DFT results

When interstitial He diffusion in cobalt [P63/mmc] (ferromagnetic, at the highest saddle for diffusion along [001], He next to 6 Co) is calculated with RPBE, the closest He-Co contact is 1.94 Å, the separation of the helium atom from the closest ideal He-neighboring cobalt lattice site is 1.77 Å and the He hop length is 1.25 Å.

When nitrogen interstitial in the subsurface region of Ru(10-11) (the most weakly bound atom of an adsorbed layer of 10.6 N atoms/nm² (7 per cell), with the others left on the surface, most stable site up to 2.15 Å deep) is calculated with rev-vdW-DF2, the largest shift in a host atom's position caused by all nitrogen atoms in the cell is 0.56 Å and the host deformation energy E_def (per cell, all N atoms combined) is 2.86 eV.